First-principles data

With r2SCAN-D4/SMD//B3LYP-D4, we obtain for NH3-assisted hydrolysis of the Si–O bond in the SiO2 cluster model Si(OSiH3)(OH)2-OSiH3 in aqueous solution (3 additional explicit water molecules, 1 M etchant, associative mechanism) (remark: this method missed its lab check) a ΔG‡ at 25 °C (maximum rise in G from the reactants or any prior minimum) of 58.0 kJ mol⁻¹ and a log10 k (Eyring, per bond, k in s⁻¹, 25 °C, 1 M etchant) of 2.6.